First-principles data

Crystal & System & Theory & Remark & log₁₀ of the ratio of uptake rates, H-terminated Si(110) to SiOCH, at 150 °C \\
\hline
Si(110), with one H on each top Si atom versus methylated amorphous SiO2 (a model of SiOCH), with 2.8 Si-CH3 and 1.4 OH per nm² & initial uptake of tricarbonyl(2,3-dimethylbutadiene)ruthenium with no inhibitor, under 10 Pa of precursor & transition-state theory on optB88-vdW//r²SCAN+rVV10 (no better than guessing on published processes) & r2SCAN+rVV10 missed its lab check on sticking probabilities; first steps on ideal surfaces, not a film's selectivity; one patch of a glass that a learned potential made; the slab may have a lower form; this approach missed its lab check on selectivity; uptake on SiOCH may be too low & -5.5 \\